{"formula": "Ta2Ti2GeSi", "sg": "P4mm", "xc": "PBEsol", "volume [Å^3/atom]": 15.5}
{"formula": "B8 Cr1 V3", "sg": "P6/mmm", "xc": "r²SCAN", "electronic density of states near the Fermi level (within about 0.4 eV) [states/eV per atom]": 0.365, "spin polarization near the Fermi level [%]": -1.97, "ω_max(Γ) of the simulation cell [cm⁻¹]": 929.0, "highest spin moment of any atom [μ_B]": 1.820, "E_mix (ref. VB₂ and CrB₂, both P6/mmm) [meV/atom]": 1.568}
{"formula": "RbSbTe2", "sg": "R3m", "case": "on the lattice of KSbTe2", "xc": "AK13", "theoretical E_gap [eV]": 1.28}
{"formula": "cadmium gallium sulfide", "sg": "P4̄2m", "experiment": "CdGa2S4 (I-4): electronic permittivity 6.2 (along c, 300 K), refractive index 2.3 (single crystal, at 500 nm, in the basal plane)", "xc": "PBEsol", "wavenumber of the lowest-lying optical phonon at the Brillouin zone centre (negative if imaginary) [cm⁻¹]": 70.54, "mean high-frequency relative permittivity": 6.114, "isotropically averaged refractive index n(λ → ∞)": 2.473, "birefringence (ne − no)": -0.045}
{"formula": "As2 Nb5 P4 Ta1", "sg": "P1", "xc": "r²SCAN", "D_calc [g/cm^3]": 7.727, "average nearest-neighbour interatomic distance [Å]": 2.551, "lattice constant a [Å]": 4.776, "b [Å]": 6.249, "c-axis length [Å]": 7.547, "mean Nb–neighbor distance (6 nearest neighbors) [Å]": 2.570}
{"formula": "stannite Ag₂ZnGeSe₄", "xc": "GW (G0W0 from r2SCAN)", "theoretical min. direct gap [eV]": 0.770}
{"formula": "C3 Ge1 Si3 Sn5", "sg": "Cm", "xc": "r²SCAN", "volume [Å^3/atom]": 20.5}
{"formula": "Ba2Sb", "sg": "I4/mmm", "case": "-1.5% uniaxial strain along [110]", "xc": "PBEsol", "energy relative to the unstrained structure [meV/atom]": 1.208, "tension-positive uniaxial stress [GPa]": -0.645}
{"formula": "Mg2 S1 Se3 Zn2", "sg": "P3m1", "xc": "PBEsol", "remark": "without LO-TO splitting", "highest-frequency Γ mode without LO–TO splitting [cm⁻¹]": 367}
{"formula": "H5 K1 Na2 Zn1", "sg": "Immm", "xc": "r²SCAN", "εs": 13.6}
{"formula": "Ga2 O6 Sr3", "sg": "I4/mmm", "xc": "r²SCAN", "hole eff. mass (directional harmonic avg.) [m0]": 1.120}
{"formula": "Ca1 Pt2 Y1", "sg": "C2", "xc": "BEEF-vdW", "electronic density of states near the Fermi level (within about 0.4 eV) [states/eV per atom]": 0.473}